Simulation summary

[PW6B95-D3(BJ)//ωB97X-D3(BJ)] reactant complex of the gas-phase reaction Ru(C2H5)Cp(CO) + SiF(OH)(OSiH3)2 → RuH(OSiF(OSiH3)2)(C2H5)Cp(CO), singlet; second reactant: a molecular model of a silanol beside a fluoride; surface modeled: silica (remark: not checked against measurements): relative enthalpy at 298 K (vs. separated reactants) = -41.9 kJ/mol